Within HSE06 on r²SCAN geometries, an H atom (of a hydroxyl; nearest O at 0.971 and 2.12 Å; its O has Zn at 2.08 Å (which has 5 O), In at 2.27 Å (6 O), In at 2.32 Å (6 O)) at interstitial H (charge +1; as a hydroxyl; nearest metals Zn at 2.4 Å, In at 2.5 Å, In at 2.8 Å, Ga at 2.9 Å and Zn at 2.9 Å) in a-InGaZnO (In:Ga:Zn = 1:3:2) (remark: such values missed their lab check, which had only other elements; a learned potential made the glass) is found to have a ²H quadrupole coupling C_Q (eQV_zz/h) of 0.288 MHz and an electric field gradient asymmetry parameter of 0.04.